First-principles data

Dy2Rh3Si in R-3m by DFT-PBE (remark: 4f levels left out) → calculated band gap Eg 0.0 eV
Na2BN2 in Immm by DFT-r2SCAN → magnetic moment 0.0 Bohr magnetons per atom
InCa3Sb3 in Pnma by DFT-r2SCAN → volume per atom 31 A^3/atom
ZnNa2H4 in Fddd by DFT-r2SCAN → volume per atom 13 A^3/atom